First-principles data

CoNi2Zn3 in P4/mmm by r2SCAN -> formation energy per atom -0.12 eV per atom